When MgCdAs4 (Pc) is calculated with G0W0@r2SCAN (with r2SCAN's spin-orbit coupling added), the calculated direct bandgap Eg,dir (G0W0 with SOC) is 2.06 eV and the calculated energy of the minimum direct gap above Eg in G₀W₀ with SO coupling is 0.16 eV.
When Ho2ScRu2Si3 (C2/m) is calculated with r²SCAN, the shear modulus of elasticity is 73 GPa and the tensile modulus is 183 GPa.